formula, space group, system, functional, remark, result
MnZnS₂, P3m1, -, PBEsol0, not the ground state, theoretical largest spacing between adjacent energy levels near the Fermi level 3.071 eV; theoretical HOMO-LUMO gap 3.071 eV; highest spin moment of any atom 4.453 μB
ordered InAs₀.₅Sb₀.₅(11-20) surface, P3m1, 9.0 Å thick, GGA-PBE, -, electron affinity χ 4.0 eV
W3MoSi8, C2/m, "neutral W vacancy (site 1 of 2), 36-atom cell, from the pure elements", GGA-PBE, -, energy of formation 2.9 eV
ordered Cd₀.₂₅Zn₀.₇₅O, P3m1, "neutral V_O center (site 2 of 4), 32-atom supercell, referenced to the pure elements", MACE-MPA-0 (machine-learned potential), -, energy of formation 4.3 eV
WP, P63mc, "(10-10) surface, 5.2 Å film", GGA-PBEsol, -, mean nearest-neighbor separation 2.438 Å; z_max − z_min of the slab's atomic positions 4.313 Å; smallest interatomic separation 2.409 Å
Ni, -, "(0001)-oriented film, roughly 12 Å in thickness, outermost Ni sites occupied by Au", GGA-PBEsol, -, E_vac − EF 5.1 eV
HfPtSSe₃, Pm, -, MACE-MPA-0+D3(BJ) (machine-learned potential), without LO-TO splitting, highest optical phonon frequency at Γ 338 1/cm
ordered Sn₀.₅Si₀.₅SSe, Pm, "two-dimensional crystal, 2-layer stack", revPBE+D3(BJ), doubtful: the gap is so narrow that the bands may be crossed or inverted, theoretical electronic band gap 0.1 eV